Simulation summary

Formula, Space group, Case, Theory, Theoretical smallest valence-to-conduction band gap at the same k-point [eV]
Sn2GeS6, R-3, on the lattice of Sn2GeSe6, HSE06, 2.065
MgCdSSe, R3m, on the lattice of MgZnSSe, vdW-DF-cx, 1.411